First-principles data

Ti on the Si site at the (101) twin boundary in MnP-type NiSi, solute concentration per unit boundary area: 0.99 nm⁻² / r2SCAN (remark: not checked against measurements; a lower structure may exist) / segregation energy at the most favorable site relative to the corresponding bulk NiSi site, negative if segregating: -1.03 eV